{"compound": "Tb2CrN4", "space_group": "P21/m", "method": "r²SCAN", "effective mass of holes in the b direction [m_0]": 0.72, "m* of holes at 2° from the a-axis [m_0]": 3.2, "m* of holes at 2° from the normal to (001) [m_0]": 4.6}
{"compound": "Fe2IrPt", "space_group": "P4/mmm", "method": "r2SCAN with spin–orbit coupling", "MAE density [MJ/m³]": -12.7, "anisotropy energy E_ani [meV per magnetic atom]": -2.2}